- OH⁻-induced splitting of the Ge–N bond in the oxidized germanium nitride surface model GeF3-NHGe(OH)3 under aqueous conditions, 3 further explicit waters, etchant at 1 mol/L, associative path: LC-ωPBE-D3(BJ)/SMD//B3LYP-D4 (remark: this method missed its lab check; in ωB97M-V/SMD it lies below a neighboring minimum, so is no barrier from that side) free energy of the second transition state (2 hydrogen transfers) with respect to the isolated reactants at 25 °C -39.2 kJ/mol, Gibbs free energy of TS3 (Ge-O bond formation) relative to the separated reactants at 25 °C -74.0 kJ/mol